r²SCAN+rVV10 predicts that TeO3 (R-3c) (temperature: 300) has a lattice thermal conductivity κL in the c direction at room temperature from the phonon BTE with the r2SCAN functional of 84.42 W/m-K. r²SCAN+rVV10 gives half-Heusler SnPtHf (temperature: 300, grain: 20) a lattice thermal conductivity κL in the c direction at room temperature from the phonon BTE with the r2SCAN functional of 18.42 W/m-K. In the lab, it shows a thermal conductivity of 14.9 W/(m K) (half-Heusler, 298 K).